* a single Cu adatom on Co(10-10): RPBE minimum adatom–Co distance at the TS of the lowest-barrier hop 2.28 Å, height above the topmost atom of the clean surface at the saddle point of the lowest-barrier hop 1.50 Å, Bader charge at the transition state for the most favourable hop -0.02 e, adatom local spin magnetic moment, magnitude, by Hirshfeld analysis at the saddle of the minimum-barrier hop 0.07 μ_B